First-principles data

HSE06 ΔSCF on r²SCAN geometries run on HZO (HfZrO4) (space group Pc, No. 7), Ta–Si complex (Ta(Hf)–Si(Hf)), polar orthorhombic phase, Hf and Zr in alternate (001) planes, charge -1, atom: O with 1 Ta at 1.93 Å, 2 Zr at 2.12 to 2.22 Å and 1 O at 2.44 Å, 1.9 Å from the defect (remark: such values missed their lab check) finished: core-level O 1s binding-energy shift (relative to the same site in the perfect crystal) = -0.67 eV, core-level O 1s binding-energy shift (relative to the mean over O's sites in the perfect crystal) = -0.42 eV